First-principles data

With RPBE ΔSCF on r2SCAN+rVV10 geometries, we obtain for a C atom (bonded to H, N and C, and to Ta of the surface; C-N 1.45 Å, C-C 1.50 Å, C-surface Ta 2.35 Å) of intact adsorbed pyridine on bare Ta(110) (coverage 0.81 per nm²) (remark: not checked against measurements) a core-level C 1s binding-energy shift (relative to C bonded to H, N and C in gaseous pyridine, after adding the adsorbate-free surface's work function) of -1.87 eV.